DFT results

r2SCAN meta-GGA gives BaGa$_{2}$GeO$_{6}$ (C2/c) a Ge 4s electron count per atom (filled states) of 0.5, a centroid of the occupied Ge 4s PDOS (E$_{VBM}$ = 0) of -7.28 eV, a Ge 4p electron count per atom (filled states) of 1.0, a centroid of the occupied Ge 4p PDOS (E$_{VBM}$ = 0) of -4.02 eV, an O 2p electron count per atom (filled states) of 5.1 and a centroid of the occupied O 2p PDOS (E$_{VBM}$ = 0) of -1.99 eV.